Computed values

r2SCAN run on BN (boron nitride) in F-43m, No. 216, As atom occupying a N lattice site (remark: this charge state isn't settled) finished: nearest-neighbour As–B distance, charge state +2 = 1.80 Å, displacement of As from the lattice site in charge state +2 = 0.07 Å